As2Ir2Th (P4/nmm, tetragonal) | r²SCAN | formation energy: -0.86 eV per atom
CsNiCl3 (P63/mmc) | GGA-PBE | formation energy: -1.26 eV per atom
CdClInS2 (P3m1, trigonal), NM calculation | rev-vdW-DF2 | formation energy: -0.78 eV per atom
Ag2Cs2S4Zr (C222, orthorhombic) | HSEsol | formation energy: -1.19 eV per atom
C4HfTa2U (P63/mmc, hexagonal) | GGA-PBE | formation energy: -0.65 eV per atom
BMnO4Pb (Pnma, orthorhombic) | GGA-PBEsol | formation energy: -1.83 eV per atom
CsAgPtTe2 (P2/m) | r²SCAN | formation energy: -0.57 eV per atom
B2CoTa3 (Amm2, orthorhombic) | r²SCAN | formation energy: -0.58 eV per atom
CuNiBr4 (Pc) | r2SCAN+U+rVV10 | formation energy: -0.52 eV per atom
F8MnTa (C2, monoclinic) | r2SCAN+U+rVV10 | formation energy: -3.11 eV per atom
Fe6Ge6Ta (P6/mmm, hexagonal) | GGA-PBE | formation energy: -0.14 eV per atom
Cl11Fe2Fr7 (C2/m, monoclinic) | r2SCAN+U+rVV10 | formation energy: -1.91 eV per atom
O (C2/m, monoclinic) | r2SCAN+D4 | formation energy: 0.10 eV per atom
SrRu2O6 (Pmn21) | r²SCAN | formation energy: -1.52 eV per atom
K2Na3O4Tl (Ibam, orthorhombic) | r²SCAN | formation energy: -1.20 eV per atom
I8P3Y8 (R-3m, rhombohedral) | GGA-PBE | formation energy: -1.43 eV per atom
olivine FeO4P | r2SCAN+rVV10 | formation energy: -2.14 eV per atom; vs experiment: formation enthalpy -299.6 kcal/mol (heterosite)
NPSi (Pnma, orthorhombic) | HSEsol | formation energy: -0.67 eV per atom
BMnSi (Cmcm, orthorhombic) | r²SCAN | formation energy: -0.16 eV per atom
Mg2MnN2 (C2/m, monoclinic) | r²SCAN | formation energy: -0.75 eV per atom
Bi2Hg2Te3 (P-3m1, trigonal) | r2SCAN+rVV10 | formation energy: -0.14 eV per atom
CsHgSb (P63/mmc, hexagonal) | HSEsol | formation energy: -0.46 eV per atom
CaGe2H4Sr5 (Amm2, orthorhombic) | r2SCANh | formation energy: -0.62 eV per atom
CaO13U4 (P-1, triclinic), NM calculation | r²SCAN | formation energy: -3.25 eV per atom
Au2F8Sr (I4/m, tetragonal) | r²SCAN | formation energy: -2.04 eV per atom
NaCo2O4 (C2/m) | r²SCAN | formation energy: -1.44 eV per atom
FeLiO3 (R3c, rhombohedral) | r2SCAN+U | formation energy: -1.32 eV per atom
GeNiSc2 (Amm2, orthorhombic) | GGA-PBE | formation energy: -0.69 eV per atom
P2TeSBr4 (P1) | r2SCAN+D4 | formation energy: -0.24 eV per atom
ErFS (P4/nmm, tetragonal) | GGA-PBE | formation energy: -2.99 eV per atom
Cu2Li4S3 (P-1, triclinic) | r²SCAN | formation energy: -1.06 eV per atom
F6GeKLi (P312, trigonal) | HSEsol | formation energy: -2.91 eV per atom